Calculated properties

With r2SCAN, we obtain for ZnIr₃W₂ (#123) a bulk resistivity × MFP, c direction of 12.37 10⁻¹⁶ Ω m².
With r2SCAN, we obtain for Cu₄W (#87) a bulk resistivity × MFP, c direction of 13.61 10⁻¹⁶ Ω m².
Calculations on CaSr3Zn2 (P4mm) (on the lattice of BaSr3Zn2) with PBEsol yield a bulk resistivity × MFP, c direction of 22.50 10⁻¹⁶ Ω m².
Calculations on WTaSi₂As₂ (#99) with r2SCAN yield a bulk resistivity × MFP, c direction of 36.13 10⁻¹⁶ Ω m².